Computed values

dissociation step H$_{2}$(a) → 2 H(a) on Mo(110) bearing an adlayer of 2.3 EtCp per square nanometre, 1.75 nm² cell / harmonic transition-state theory on optB88-vdW//rev-vdW-DF2 (remark: the same calculation in rev-vdW-DF2 missed its lab check on clean surfaces' barriers; the saddle has no imaginary mode on a rigid slab; the saddle is mainly another motion than the bond's breaking) / base-10 logarithm of the per-site reverse rate constant in s⁻¹ at 300 °C and unit coverages 2.0 / log10 of the reactive sticking probability at 300 °C, assuming no blocking by the layer -1.6
Ga at the Ru(0001)/O-terminated α-quartz SiO$_{2}$(0001) coincidence interface, one solute atom per 0.82 nm², matched at 13:4 surface cells, rotated by 13.9°, SiO2 strained by -0.9% and -0.9% / DFT (PBEsol) (remark: the same calculation in r2SCAN missed its lab check; an idealized interface, with no sites tried inside the SiO2; the fracture surfaces are metastable; the bare oxygen-rich face may have a lower form) / Rice-Wang embrittlement energy per solute atom, signed negative for embrittlers and positive for cohesion enhancers, solute ending up on the Ru fracture surface -0.62 eV
(110) surface of GaAs with one OH group bound to each outermost gallium atom and one hydrogen atom to each outermost arsenic atom, F atom (in F5W; bonded to W; F-W 1.87 Å) of the adsorbed product of the step O-H* + WF6 → O-WF5* + HF, coverage 0.74 per nm² / PBEsol ΔSCF on r2SCAN+rVV10 geometries (remark: its lab check passed, but had no case like this; the surface is metastable, as it has a lower form; the product may have lower forms; less sure, as electrons probably drifted into a level that the hole pulls down) / F 1s binding energy (referenced to the vacuum level of the adsorbate-free surface, calibrated to one measured line) 689.68 eV
single N atom on free-standing 1L h-BN with a single B vacancy rimmed by 3 substitutional O atoms, at its deepest site / RPBE-D3(0) on r2SCAN+rVV10 geometries (remark: bonds of the sheet break open; a lower state that displaces an atom of the sheet isn't counted) / net spin moment 1 μ_B